We ran PBE0-D3(BJ)/SMD//B3LYP-D4 with 12 explicit outer waters on the formation of [AsO₃(C₆H₅O₂)]²⁻ from [As(C₆H₄O₂)(OH)₄]⁻ in water with release of H₂O and H⁺ (ligand, in any protonation state: catecholate) (remark: the same calculation in ωB97M-V/SMD missed its lab check; the method's mean absolute error on like measurements is 2.2 log units) and found that its −log Ka at 25 °C is 6.0.